First-principles data

Calculations on a Zn atom (bonded to 5 O; 2.62 Å from the defect) at interstitial H (charge -1; as H on metal; nearest metals Zn at 1.6 Å, Zn at 2.0 Å, Zn at 2.6 Å, Ga at 3.1 Å and Ga at 3.2 Å) in low-density amorphous structure of InGaZnO4 at 5.53 grams per cubic centimetre with LAK on r²SCAN geometries (remark: such values missed their lab check; a learned potential made the glass; usually not the lowest form at this charge) yield a quadrupole coupling C_Q of ⁶⁷Zn of -25.8 MHz.